rhombohedral Sb: calculated and measured properties

### C13
| source | value | notes |
|---|---|---|
| LDA | 26.72 GPa | calculated |
| HSEsol | 25.4 GPa | calculated |
| BEEF-vdW | 16.5 GPa | calculated |
| r²SCAN | 19.3 GPa | calculated |
| PBEsol | 27.66 GPa | calculated |
| PBE | 19.83 GPa | calculated |
| vdW-DF-cx | 26.5 GPa | calculated |
| SCAN | 36.3 GPa | calculated |
| vdW-DF3-opt2 | 23.2 GPa | calculated |
| PBE+D3 | 28.4 GPa | calculated |
| optB86b-vdW | 23.7 GPa | calculated |
| r2SCAN+rVV10 | 23.2 GPa | calculated |
| MACE-MPA-0 (machine-learned potential) | 27.31 GPa | calculated |
| PBE0 | 21.3 GPa | calculated |
| lab | 26.1 GPa | trigonal, single crystal, 293 K |
| lab | 27.6 GPa | α-As type |

### Cohesive energy
| source | value | notes |
|---|---|---|
| r2SCAN+rVV10 | 2.8 eV/atom | calculated |
| PBE | 2.7 eV/atom | calculated |
| r²SCAN | 2.55 eV/atom | calculated |
| lab | 60.8 kcal/mol, or 2.64 eV per atom | heat of atomization |
| lab | 63 kcal/mol, or 2.73 eV per atom | rhombohedral, atomization enthalpy at 298 K |